DFT results

Within N12-SX, a nickel substitutional on copper in Cu2CdGeTe4 (No. 121) (sublattice concentration 1/8) (remark: doubtful: the run may have ended in a false, metastable or unconverged electronic or spin state) is found to have a calculated energy gap between occupied and unoccupied states of 0.000 eV and a largest local spin magnetic moment μ_spin of 0.698 μ_B.
A bismuth substitutional on tantalum in zinc tantalum oxide (ZnTa2O6) (No. 136) (sublattice concentration 1/8) was studied in BLYP (remark: doubtful: it includes the strain energy of another functional's geometry), where its ΔE_sub equals 9.39 eV.
A two-dimensional crystal of lithium cadmium iodide (LiCdI3) (No. 12) (2L) was studied in r2SCAN+D3(BJ), where its cleaving energy equals 0.19 J m-2.
A two-dimensional crystal of Bi2PoSe2 (No. 160) (1L) was studied in vdW-DF-C09, where its cleaving energy equals 0.54 J m-2.
A magnesium substitutional on lithium in sodium lithium rhodium hydride (Na2LiRhH6) (No. 225) (sublattice concentration 1/4) was studied in r2SCAN meta-GGA (remark: doubtful), where its total magnetic moment per cell equals 0.481 μ_B and its largest local spin magnetic moment μ_spin equals 0.074 μ_B.
Within DFT (PBEsol), the (11-20) surface of C40 TiSi2 (8.6 Å thin film) is found to have a calculated band gap Eg of 0.00 eV. As measured, bulk TiSi2 (ε) has a band gap of 0 eV (metallic, no gap).
The (010) surface of Ag2TeS2Se (No. 36) (8.4 Å thin film) was studied in HISS, where its valence band maximum below the vacuum level equals 6.35 eV.
Ba8SiGeBr8 (No. 2) was studied in r2SCAN meta-GGA, where its formation energy equals -1.97 eV/atom.
The (001) surface of LaCoBC (No. 129) (7.7 Å thin film) was studied in HISS, where its calculated band gap Eg equals 0.00 eV.
Within rev-vdW-DF2, a zirconium substitutional on hafnium (site 5 of 5) in Hf5Ti2C3N4 (No. 160) (Zr doping level: 20%) is found to have a mean density of states in a window of roughly ±0.4 eV centred on EF of 0.281 states/eV per atom.
Within HISS, the (001) surface of barium silver germanide (Ba4AgGe) (No. 15) (6.2 Å thin film) (remark: doubtful: it includes the strain energy of another functional's geometry) is found to have a surface formation energy of 0.22 J m-2.
rubidium nickel oxide (Rb3NiO2) (No. 136) was studied in HSE06 hybrid DFT, where its calculated widest gap in the density of states around EF equals 2.312 eV, its calculated energy gap between occupied and unoccupied states equals 2.312 eV and its largest local spin magnetic moment μ_spin equals 0.950 μ_B.
The (10-10) surface of NiAs-type NiPo (7.2 Å thin film) was studied in DFT (PBEsol), where its calculated band gap Eg equals 0.00 eV.
Within EV93, a slab model of the (110) surface of Rh-Pt compound Rh8Pt (film thickness ~11 Å, {100}-oriented with respect to the parent cubic axes, Au in place of the outermost Rh) is found to have a mean density of states in a window of roughly ±0.2 eV centred on EF of 1.191 states/eV per atom.
A silicon substitutional on gallium (site 1 of 4) in In4Ga4PSb7 (No. 6) (sublattice concentration 1/8) was studied in HSE06 hybrid DFT, where its calculated energy gap between occupied and unoccupied states equals 0.000 eV.
Within BEEF-vdW, the (100) surface of Sc-Pd-In compound ScPd2In7 (No. 139) (4.5 Å thin film) (remark: doubtful: it includes the strain energy of another functional's geometry) is found to have a surface formation energy of 0.71 J m-2.
Within r2SCAN+rVV10, a two-dimensional crystal of β-InSe (1L) is found to have a hole eff. mass (directional harmonic avg.) of 4.097 m₀.
Ge2Sb4STe7 (No. 6) was studied in r2SCAN+rVV10, where its hole eff. mass (directional harmonic avg.) equals 0.430 m₀.
Te substituting for Se in Y2PdSe (R-3m) (1 in 7) was studied in r2SCAN meta-GGA (remark: doubtful: the cells may differ in a second way, such as a distortion that only some of them made, so their differences needn't come from the stated change), where its average distance from the dopant site to its 6 nearest neighbors equals 3.153 angstrom.
A sheet of NbSn3S8 (P2/m) (1 layer) was studied in rVV10, where its cleaving energy equals 0.36 J m-2.
Within r2SCAN+D3(BJ)-ATM, the (10-10) surface of magnesium scandium tin oxide (MgSc2SnO6) (No. 164) (8.7 Å thin film) is found to have a valence band maximum below the vacuum level of 5.51 eV.
Within HISS, tungsten molybdenum nitride (WMo5N6) (No. 155) is found to have a mean density of states in a window of roughly ±0.4 eV centred on EF of 0.450 states/eV per atom.
The (11-20) surface of CuAlSe2 (R3m) (9.9 Å film) was studied in DFT (PBEsol), where its valence band maximum below the vacuum level equals 4.99 eV.
Within SevenNet-0 (machine-learned potential), the (110) surface of MgLa2Y (P4mm) (7.8 Å film) is found to have a surface formation energy of 0.50 J m-2.